Computed values

formula  space group  system  theory  result
Ca2Au9Zn3  C2/c  -  DFT-r2SCAN  magnetization M 0.00 μB/atom
monoclinic MnVSe3  P21/m  -  DFT-r2SCAN  volume 20.4 Å^3/atom
tetragonal Ag3Cd2In3Se8  P-4  -  r2SCAN+rVV10  magnetization M 0.00 μB/atom
orthorhombic Cs2TiS3  Cmcm  -  DFT-HSE06  calculated energy band gap 2.23 eV
CuInSnS4  P4122  (110) surface  r2SCAN+rVV10  E_surf 0.61 J m-2
orthorhombic VO  Pmmn  (010) face  r2SCAN+U  E_surf 1.36 J m-2
Cs2Mg3SnP4  Ibam  -  r2SCAN+rVV10  density 3.48 g/cm³; energy above the convex hull of competing phases -30 meV per atom; E_coh per atom 3.18 eV/atom
cubic Y4Ge3  I-43d  (211) face  the study of adsorption in BEEF-vdW (on RPBE's structures)  standard deviation of the oxygen adsorption energy over the BEEF-vdW ensemble 0.41 eV